tetragonal LiSiBO4 (No. 82) / DFT (r2SCAN) / computed direct band gap: 7.88 eV